DFT results

compound  space group  system  method  remark  result
theta-aluminum(III) oxide  -  Ga-F pair (Ga_Al–F_O), charge 0, spin 1/2, on the Al site with 4 O at a mean 1.77 Å and the O site with 3 Al at a mean 1.83 Å, about Cs symmetry, nucleus: O with 3 Al at 1.76 to 1.88 Å, 3.19 Å from the atom with the most spin, mean of 2 alike  PBEsol on HSE06 geometries  this charge is never the stable one  a_iso(¹⁷O) -23.2 MHz; anisotropic part b of the ¹⁷O hyperfine interaction (A∥ = a_iso + 2b) -1.96 MHz; nuclear quadrupole coupling constant of ¹⁷O 2.89 MHz; local spin population from Voronoi analysis 0.026 electrons
hexagonal germanium(IV) oxide  -  H-H pair (H_i–H_i), charge +1, spin 1/2, about C1 symmetry, nucleus: O with 1 H at 0.98 Å and 2 Ge at 1.85 to 1.99 Å, 1.99 Å from the atom with the most spin  HSE06  this charge is never the stable one  a_iso(¹⁷O) -44.9 MHz; anisotropic part b of the ¹⁷O hyperfine interaction (A∥ = a_iso + 2b) -4.18 MHz; nuclear quadrupole coupling constant of ¹⁷O 8.55 MHz; quadrupole asymmetry parameter 0.34; local spin population from Voronoi analysis 0.026 electrons; integrated s spin density inside the atomic PAW sphere 0.005 electrons
monoclinic hafnium(IV) oxide  -  W-Mg pair (W_Hf–Mg_Hf), charge +1, spin 1/2, about C1 symmetry, nucleus: O with 1 Mg at 2.01 Å and 2 Hf at 2.01 to 2.05 Å, 2.75 Å from the atom with the most spin  r2SCAN on HSE06 geometries  this charge is never the stable one; in a test radical the isotropic part was over 25% off the all-electron value  a_iso(¹⁷O) -9.41 MHz; anisotropic part b of the ¹⁷O hyperfine interaction (A∥ = a_iso + 2b) -8.00 MHz
hafnium zirconate (HfZrO4)  Pc, No. 7  W-F pair (W_Hf–F_O), polar orthorhombic phase, Hf and Zr in alternate (001) planes, charge 0, spin 3/2, on the O site with 2 Hf and 1 Zr at a mean 2.11 Å, about C1 symmetry, nucleus: O with 2 Zr at 2.01 to 2.14 Å and 1 W at 2.06 Å, 2.06 Å from the atom with the most spin  HSE06  -  a_iso(¹⁷O) -1.37 MHz; anisotropic part b of the ¹⁷O hyperfine interaction (A∥ = a_iso + 2b) 2.12 MHz; local spin population from Voronoi analysis 0.111 electrons; Np↑ − Np↓ in the atom's PAW sphere 0.022 electrons
hafnium(IV) silicate (HfSiO4)  I41/amd, No. 141  Si-F pair (Si_Hf–F_O), charge +2, spin 1/2, about C1 symmetry, nucleus: O with 2 Si at 1.71 to 1.77 Å and 1 Hf at 2.56 Å, 2.64 Å from the atom with the most spin  r2SCAN on HSE06 geometries  in a test radical the isotropic part was over 25% off the all-electron value  a_iso(¹⁷O) -11.0 MHz; anisotropic part b of the ¹⁷O hyperfine interaction (A∥ = a_iso + 2b) -5.15 MHz
beta-Ga2O3  C2/m  F on O's site next to Mg on Ga's site, charge +1, spin 1/2, on the O site with 3 Ga at a mean 1.91 Å and the Ga site with 6 O at a mean 2.00 Å, about C1 symmetry, nucleus: O with 3 Ga at 1.84 to 1.97 Å, 3.04 Å from the atom with the most spin  DD-PBE0 on HSE06 geometries  -  a_iso(¹⁷O) -3.86 MHz; anisotropic part b of the ¹⁷O hyperfine interaction (A∥ = a_iso + 2b) -3.76 MHz; nuclear quadrupole coupling constant of ¹⁷O 4.69 MHz; local spin population from Voronoi analysis 0.019 electrons
α-quartz SiO2  P3221  Sn on Si's site next to Sn on Si's site, charge -1, spin 1/2, about C1 symmetry, nucleus: O with 1 Si at 1.60 Å and 1 Sn at 1.97 Å, 3.86 Å from the atom with the most spin  PBEsol on HSE06 geometries  a lower, rearranged state exists  a_iso(¹⁷O) -72.1 MHz; anisotropic part b of the ¹⁷O hyperfine interaction (A∥ = a_iso + 2b) -14.5 MHz; nuclear quadrupole coupling constant of ¹⁷O -4.73 MHz; local spin population from Voronoi analysis 0.099 electrons
ZrSiO4  I41/amd  interstitial H next to interstitial H, charge -1, spin 1/2, about C1 symmetry, nucleus: O with 1 Si at 1.61 Å and 2 Zr at 2.18 to 2.19 Å, 2.19 Å from the atom with the most spin  DD-PBE0 on HSE06 geometries  this charge is never the stable one  a_iso(¹⁷O) 4.41 MHz; anisotropic part b of the ¹⁷O hyperfine interaction (A∥ = a_iso + 2b) -1.61 MHz; nuclear quadrupole coupling constant of ¹⁷O -2.81 MHz; local spin population from Voronoi analysis 0.032 electrons
cubic yttrium sesquioxide  Ia-3, No. 206  Ca-Ca pair (Ca_Y–Ca_Y), charge -1, spin 1/2, on the Y site with 6 O at a mean 2.28 Å and the Y site with 6 O at a mean 2.28 Å, about C1 symmetry, nucleus: O with 4 Y at 2.25 to 2.37 Å, 2.89 Å from the atom with the most spin  r2SCAN on HSE06 geometries  this charge is never the stable one; in a test radical the isotropic part was over 25% off the all-electron value  a_iso(¹⁷O) -14.7 MHz; anisotropic part b of the ¹⁷O hyperfine interaction (A∥ = a_iso + 2b) -13.5 MHz
rutile tin(IV) oxide  P42/mnm, No. 136  Cu incorporated on the Sn sublattice (Cu_Sn), charge 0, spin 3/2, about C2v symmetry, nucleus: O with 1 Cu at 1.92 Å and 2 Sn at 2.05 Å, 1.92 Å from the atom with the most spin  DD-PBE0 on HSE06 geometries  the ground state is unsure  a_iso(¹⁷O) -27.1 MHz; anisotropic part b of the ¹⁷O hyperfine interaction (A∥ = a_iso + 2b) -9.33 MHz; nuclear quadrupole coupling constant of ¹⁷O 7.85 MHz; local spin population from Voronoi analysis 0.163 electrons
monoclinic zirconium(IV) oxide  P21/c, No. 14  Ta-Ga pair (Ta_Zr–Ga_Zr), charge +1, spin 1/2, about C1 symmetry, nucleus: O with 3 Zr at 2.04 to 2.19 Å, 2.74 Å from the atom with the most spin  HSE06  a lower, rearranged state exists  a_iso(¹⁷O) -9.90 MHz; anisotropic part b of the ¹⁷O hyperfine interaction (A∥ = a_iso + 2b) -8.37 MHz; local spin population from Voronoi analysis 0.047 electrons; integrated s spin density inside the atomic PAW sphere 0.002 electrons; Np↑ − Np↓ in the atom's PAW sphere 0.043 electrons
rocksalt magnesium monoxide  -  N-B pair (N_O–B_Mg), charge -1, spin 1/2, about Cs symmetry, nucleus: O with 5 Mg at 1.95 to 2.05 Å, 2.81 Å from the atom with the most spin  r2SCAN on HSE06 geometries  this charge is never the stable one; in a test radical the isotropic part was over 25% off the all-electron value  a_iso(¹⁷O) -33.8 MHz; anisotropic part b of the ¹⁷O hyperfine interaction (A∥ = a_iso + 2b) -4.51 MHz
rutile titanium(IV) oxide  -  H-Al pair (H_i–Al_Ti), charge -1, spin 1/2, about C1 symmetry, nucleus: O with 3 Ti at 1.87 to 2.03 Å, 2.03 Å from the atom with the most spin, the lower in isotropic coupling's size of 2 such  HSE06  -  a_iso(¹⁷O) 5.77 MHz; anisotropic part b of the ¹⁷O hyperfine interaction (A∥ = a_iso + 2b) -2.68 MHz; local spin population from Voronoi analysis 0.015 electrons; integrated s spin density inside the atomic PAW sphere -0.001 electrons; Np↑ − Np↓ in the atom's PAW sphere -0.007 electrons